Simulation summary

Calculations on the (111) surface of HgAg3 (Pm-3m) (4.7 Å film) with PBE yield a WF of 4.46 eV.
Calculations on the (100) monoclinic ZnPdMg4 surface (C2/m) (film 20.2 angstroms in thickness) with PBE yield a WF of 3.21 eV.
With LDA, we obtain for Si substituting for Bi (site 2 of 3) in a sheet of In2SbBi (1 in 6) (remark: doubtful) a WF of 4.93 eV.
With r²SCAN+D3(BJ)+SOC, we obtain for the (100) surface of ThRu2Ge2 (I4/mmm) (8.5 Å film) a WF of 4.26 eV.
With r²SCAN, we obtain for a (010) thin film of PtGe (about 7 Å thick, with palladium in place of the outermost platinum) a WF of 4.70 eV.
Calculations on a freestanding sheet of monoclinic SnHfS2Se2 (Pm) (1-layer) with HSEsol (remark: doubtful: the run may have ended in a false, metastable or unconverged electronic or spin state) yield a WF of 6.25 eV.
With PBE, we obtain for the (100) tetragonal Ga2Zn2Ba surface (P4/nmm) (film 6.8 angstroms in thickness) a WF of 3.19 eV.
With PBEsol, we obtain for the (001) cubic BiPb surface (Fm-3m) (film 6.4 angstroms in thickness) a WF of 4.32 eV.